First-principles data

| crystal | case | method | remark | quadrupole coupling eQVzz/h of ²⁷Al [MHz] | field-gradient asymmetry η | net spin on the atom (in its Voronoi cell) [electrons] | net s spin on the atom (in its PAW sphere) [electrons] | net p spin on the atom (in its PAW sphere) [electrons] | net d spin on the atom (in its PAW sphere) [electrons] |
|---|---|---|---|---|---|---|---|---|---|
| aluminium nitride | defect pair of Ca substituting for Al and Zn substituting for Al (Ca<sub>Al</sub>–Zn<sub>Al</sub>), charge +1, spin 3/2, about Cs symmetry, nucleus: Al with 4 N at 1.86 to 1.90 Å, 1.9 Å from the atom with the most spin, mean of 2 alike, the lower in isotropic coupling's size of 2 such | hybrid DFT (HSE06) | a state with opposed spins is lower; the ground state is unsure | 6.60 | 0.56 | -0.004 | -0.003 | -0.006 | 0.004 |